At the r²SCAN on r²SCAN+rVV10 geometries level, a C atom (in C8H13HfO; bonded to 3 H and Hf) of the adsorbed product of the step O-H* + Hf(MeCp)2Me(OMe) → O-Hf(MeCp)Me(OMe)* + MeCpH on α-cristobalite SiO2(101) surface with 4.9 single silanol groups per nm² (coverage 0.61 per nm²) (remark: the product may have lower forms) shows a ground-state Bader charge of C of -0.43 e, an atoms-in-molecules (AIM) charge on C with the core vacancy present and its charge counted of -1.25 e and an adsorbate's uptake of Bader electrons in response to core ionisation (overstates the charge transfer) of 0.09. According to CCSD(T)//ωB97X-D3(BJ), e + ScCl3(AsH3) → AsH3 + ScCl3+ + 2e (dissociative ionization, gas phase) (remark: not checked against measurements) has a 0 K thermochemical threshold energy of 11.90 eV. At the r²SCAN+rVV10 level, the etch step HBr(g) → Br (on 1 Zr) + H (on 1 O) (HBr splitting its H-Br bond, starting over Zr and O) on fluorinated monoclinic ZrO2(-111), with 18.0 F per nm² (1.33 nm² cell) (remark: not checked against measurements; the surface is metastable, as it has a lower form) shows an adsorption energy ΔE_ads of the unreacted species (more negative = more strongly bound) of -0.36 eV. At the optB88-vdW//r²SCAN+rVV10 level, the reaction O-H* + MoCl5 → O-MoCl4* + HCl at a full inhibitor layer of methanesulfonic acid (bound by MeSO3H + OH* → CH3SO3* + H2O; 3.6 per nm²), less one molecule per cell, on OH-terminated amorphous Al2O3 (7.2 OH nm⁻²) (1.11 nm² cell) (remark: not checked against measurements; one patch of a glass that a learned potential made; the slab has a lower form) shows an ETS relative to the separated reactants of -0.47 eV, a ΔE‡ (from the adsorbed state) of 0.73 eV, a ΔETS = ETS(with inhibitor) − ETS(without inhibitor), best site on each surface of 0.76 eV and an energy of the separated products relative to the separated reactants of -0.76 eV. At the PBEsol + a wind-force scattering model level, the jump of one host Ti atom into a neighboring Ti vacancy in Ti5Si3 (P63/mcm) (3.22 Å jump with fractional vector -0.25, 0.25, 0, from the 6g Ti site to an equivalent one) (remark: the same calculation in r2SCAN missed its lab check; may be far off, as the crystal has few carriers; not relaxed in its magnetic state; its sign is often wrong in transition metals) shows an electromigration wind-force coefficient K, Z*_wind × ρ, with j parallel to the jump vector (negative = force in the direction of electron flow) of 501 μΩ-cm. According to r²SCAN on r²SCAN+rVV10 geometries, a Mo atom (in ClMoO2; bonded to 2 O and Cl, and to 2 O of the surface) of the adsorbed product of the step O-H* + MoO2Cl2 → O-MoO2Cl* + HCl on AlN(10-10) with 1 ML of OH on Al and 1 ML of H on N (1 ML = one per top-layer atom of that element) (coverage 1.08 per nm²) (remark: the surface is metastable, as it has a lower form; the product may have lower forms) has a ground-state Bader charge of Mo of 2.59 e. At the GGA-PBEsol level, platinum on the silicon site in platinum monosilicide (Pnma) (remark: the crystal distorts easily, so it may depend on the cell) shows a relaxation volume V_rel calculated with a supercell of 192 lattice sites of 1.5 Å³, a d_min(defect–Si) of 2.46 Å, an off-center displacement of the Pt defect atom of 0.12 Å and a Bader charge of the Pt defect atom of -0.62 e. At the rev-vdW-DF2 level, H2* → 2 H* on Cu(111) shows a transition-state H–H bond length for the bond being broken of 1.00 Å, an imaginary frequency of the transition state (magnitude, rigid slab) of 614 1/cm, a net Bader charge of the adsorbate at the transition state of -0.15 e and a ΔE_ZPE‡ for the forward reaction of -0.05 eV. According to RPA@PBEsol//r²SCAN+rVV10, the reaction N(surface) + 3 HCl(g) → 3 Cl(surface) + NH3(g) on rearranged bare β-Si3N4(0001) after 3-for-1 replacement of nitrogen by chlorine (4.0 N replaced per nm²) (1.50 nm² cell) (remark: not checked against measurements; a rebuilt layer, which a real surface needn't reach; its edge-sharing tetrahedra may be unusually reactive) has a mean energy change of the reaction on going from zero to this coverage of -3.50 eV. According to ωB97M-V/SMD//B3LYP-D4, the second transition state in the aqueous cleavage of the Si-N bond of SiCl(OH)2-NHSiH3 (a cluster model of nitride with leftover Cl) by HF (3 further explicit waters, etchant at 1 mol/L, associative path; at this point: H transfer) has a Si-N Wiberg bond order (bond to the leaving group) of 0.63, an intrinsic atomic orbital partial charge on the central silicon atom of 1.82 e and a net atomic charge of the leaving N from IAO population analysis of -1.08 e. At the rev-vdW-DF2 level, MeCp adsorbed on Ir(111) precovered with 5.6 CO per nm² (1.61 nm² cell) (remark: this method missed its lab check on clean surfaces; the clean surface's cell may differ in width) shows an adsorption energy penalty vs. the clean surface (positive = weaker binding) of 0.34 eV. According to r²SCAN+rVV10, Al0.83Sc0.17N (wurtzite), Lu content 16.7% of cation sites (stress-free, one quasi-random Al32Sc8Lu8N48 cell, uniform polarization reversal through the layered hexagonal structure) (remark: not checked against measurements) has a polarization switching barrier of 126.2 meV per formula unit, an E_reversed − E_initial (dopants fixed in place) of -7.0 meV per formula unit and a spontaneous polarization Ps (half the switched charge along c) of 109.6 μC/cm². According to r²SCAN with HSE06 band edges, Ti on Hf's site in HfSiO4 (I41/amd) (remark: this method missed its lab check) has a q_max (stable charge states) of 0.00 e and a lower end of the stable charge-state range of -2 e. According to GGA-PBEsol, Al/F co-substituted tetragonal HfO2 of space group P42/nmc, with Al on 6.25% of cation sites and F on 3.12% of anion sites (stress-free, one quasi-random Hf30Al2O62F2 cell) (remark: not checked against measurements; the cell is held, and may deform if free) has a mean electronic dielectric constant of 4.99. According to HSE, amorphous In-Ga-Sn-O (In:Ga:Sn = 4:1:1) (remark: a learned potential made the glass; not checked against measurements) has an average effective mass of electrons of 0.226 m0. According to r²SCAN, an In atom (bonded to 6 O at 2.13 to 2.61 Å) in amorphous In-Ga-Zn oxide (In:Ga:Zn = 3:1:1) (defect-free, quenched sample 4) (remark: such values missed their lab check, which had only other elements; a learned potential made the glass) has a nuclear quadrupole interaction constant C_Q(¹¹⁵In) of 231 MHz and an asymmetry parameter η of the electric field gradient tensor of 0.82. At the harmonic transition-state theory on rev-vdW-DF2 level, dissociation of adsorbed cyclo[C(O)CCHCH2CCHCHCH2] into cyclo[C(O)CCHCHCCHCHCH2]* and H* on Rh(211) (remark: this method missed its lab check on barriers) shows a log10(kf/s⁻¹) at 200 °C of 8.6, a log10(kf/s⁻¹) at 300 °C of 9.4, a log10(kf/s⁻¹) at 400 °C of 9.9 and a log10 of the reverse rate constant in s⁻¹ at 300 °C, per site at unit coverages of 5.1. According to r²SCAN-D4/SMD//B3LYP-D4 with no outer waters, the formation of [Cu(C3H4N2)(OH)(H2O)3]⁺ from [Cu(H2O)6]²⁺ and C3H3N2⁻ with release of 2 H2O in aqueous solution (ligand, in any protonation state: pyrazole) (remark: the same calculation in ωB97M-V/SMD missed its lab check; the method's mean absolute error on like measurements is 8.8 log units) has a log K for binding at 25 °C of 20.8. According to scalar-relativistic LDA, a two-atom system of uncharged V and Tl in free space (lowest electronic state found, relative to the separate atoms) (remark: not checked against measurements; lacks spin-orbit coupling, which matters here) has an interaction energy at a separation of 1.6 Å of 14.21 eV, an interaction energy at a separation of 1.8 Å of 5.233 eV, an interaction energy at a separation of 2 Å of 0.857 eV, an interaction energy at a separation of 2.2 Å of -1.103 eV and an interaction energy at a separation of 2.4 Å of -1.874 eV. According to HSE06 on r²SCAN geometries, an H atom (neighbours Zn at 1.62 Å (which has 3 O), Zn at 1.71 Å (3 O); nearest O at 2.58 and 2.71 Å) at an O vacancy holding one H (charge 0; as H on metal; the missing O was bonded to 2 In and 2 Zn; nearest metals Zn at 1.9 Å, In at 2.0 Å, Zn at 2.0 Å, In at 2.5 Å and In at 3.5 Å) in amorphous In-Ga-Zn-O (In:Ga:Zn = 2:1:3) (remark: not checked against measurements; a learned potential made the glass; it may ionize in a larger cell; this form is never the stable one in HSE06) has a one-third of the trace of the ¹H hyperfine tensor of 60.9 MHz, a principal value of A(¹H) with the smallest magnitude of 59.2 MHz, an intermediate-magnitude principal value of the ¹H hyperfine tensor of 59.8 MHz and a strongest principal hyperfine coupling to the hydrogen-1 nucleus of 63.6 MHz. According to transition-state theory on ωB97M(2)//PBE0-D3(BJ), the gas-phase reaction Se(OEt)2 + H2O → Se(OH)(OEt) + EtOH (remark: not checked against measurements; the barrier from the reactants' complex may be much higher) has a log10 k_eff (s⁻¹) per molecule at 100 Pa co-reactant pressure and 200 °C of -11.8, a log10 k_eff (s⁻¹) per molecule at 100 Pa co-reactant pressure and 300 °C of -9.3 and a log10 k_eff (s⁻¹) per molecule at 100 Pa co-reactant pressure and 400 °C of -7.6. At the PBEsol ΔSCF on r²SCAN+rVV10 geometries level, a B atom (in B2H4; bonded to 3 H and B, and to Ru of the surface) of reacted B2H6 (split into B2H4 (on Ru) and 2 × H (on Ru)) on bare RuAl(110) (coverage 1.00 per nm²) (remark: not checked against measurements; other products may be lower) shows a B 1s binding energy shift with respect to B bound to 4 H and another B in gaseous B2H6 (adsorbate-free surface's work function added) of -3.76 eV. According to LAK on r²SCAN geometries, an O atom (bonded to 1 In, 1 Ga and 2 Zn; 2.65 Å from the defect) at an O vacancy holding one H (charge -1; as H on metal; the missing O was bonded to 2 In, 1 Ga and 1 Zn; nearest metals In at 1.6 Å, In at 2.0 Å, Zn at 2.2 Å, Ga at 3.3 Å and Ga at 3.4 Å) in amorphous InGaZnO4 (remark: such values missed their lab check; a learned potential made the glass; metals trap two of the electrons, and in HSE06 such forms are almost never as stable as charge +1; the sign means little, as η is near 1) has a C_Q(¹⁷O) of 3.43 MHz. At the HSE06 on r²SCAN geometries level, an In atom (bonded to 5 O; 3.32 Å from the defect) at an O vacancy (charge +2; the missing O was bonded to 1 In and 2 Ga; nearest metals In at 2.1 Å, Ga at 2.6 Å, Ga at 2.7 Å, Zn at 3.2 Å and In at 3.3 Å) in amorphous In-Ga-Zn-O (In:Ga:Zn = 2:1:1) (remark: such values missed their lab check, which had only other elements; a learned potential made the glass) shows a nuclear quadrupole interaction constant C_Q(¹¹⁵In) of 218 MHz.